V₃Ni₅ (Pbam), neutral vanadium-on-Ni antisite defect (site 3 of 3), cell size N_atoms = 32 / HISS / electronic DOS in a window of about ±0.4 eV centered on the Fermi energy 0.616 states/eV per atom
Fr₂KAgF₆ (Fm3̄m), neutral Oᵢ defect, cell size N_atoms = 30 / HSE (remark: doubtful: the average over energy may be far from the value at the Fermi level itself, and can even change the other way) / electronic DOS in a window of about ±0.4 eV centered on the Fermi energy 0.003 states/eV per atom